rhombohedral In1 La2 N5 Sc2 (space group No. 160) by DFT-HSE06 → calculated Eg (direct) 1.523 eV
orthorhombic Cd1 Cu2 S2 Sn1 Te2 (space group No. 42) by DFT-HSE06 (remark: doubtful: it includes the strain energy of another functional's geometry) → formation energy referenced to the I-42m phases of Cu2CdSnTe4 and Cu2CdSnS4 46.20 meV/atom